DFT results

At the r²SCAN+rVV10 level, orthorhombic Pca2₁ ZrO2 ((011) film, in-plane biaxial strain -3%, best (lowest) unconstrained path found for reversing P in 32 f.u.) (remark: not checked against measurements; the path passes a structure below both polar states) shows an energy barrier to polarisation reversal, ΔE_b of 10.7 meV per formula unit.